First-principles data

Within HSE06 ΔSCF on r2SCAN+rVV10 geometries, a C atom (in C8H19HfN2; bonded to 3 H and C; one of 4 alike) of the adsorbed product of the step O-Hf(NEt2)3* → O-Hf(NEt2)(NEtCHMe)* + HNEt2 (earlier: Hf(NEt2)4 binds at O-H and loses NEt2 as HNEt2) on α-cristobalite SiO2(101) slab with single (Q3) silanols at a coverage of 4.9 nm⁻² (surface coverage 0.61 nm⁻²) (remark: not checked against measurements; the product may have lower forms) is found to have a core-level C 1s binding-energy shift (relative to C bonded to 3 H and C in gaseous Hf(NEt2)4) of -0.13 eV.

Li on Zn's site next to Zn on Ga's site in InGaZnO4 (P2/m) (with its cations ordered, in its lowest form at each charge) was studied in HSEsol (remark: not checked against measurements), where its relaxation volume in charge state -1 with the Fermi level at the valence band maximum equals 0.9 Å^3 and its relaxation volume at charge -1, Fermi level at the bottom of the conduction band equals -2.7 Å^3.